First-principles data

r2SCAN meta-GGA gives Rb2GdYO4 in P-3m1, No. 164 a me* of 0.76 m_0.
r2SCAN+rVV10 predicts that C20H17N3 in P21, No. 4 has a me* of 6.40 m_0.
r2SCAN meta-GGA gives cubic perovskite BaNpO3 a me* of 1.60 m_0.
r2SCAN+U+rVV10 predicts that ordered Rb0.5Li0.5FeBr4 in C2/m, No. 12 has a me* of 38.00 m_0.
r2SCAN+U predicts that Mg2SnVO6 in P1, No. 1 has a me* of 2.20 m_0.
r2SCAN+rVV10 gives MgGa2Cl8 in C2/c, No. 15 a me* of 0.57 m_0.
r2SCAN+rVV10 gives RbTl3Ce2S6 in C2/m a me* of 20.00 m_0.
r2SCAN+rVV10 gives C11H17N5O5 in C2 a me* of 9.90 m_0.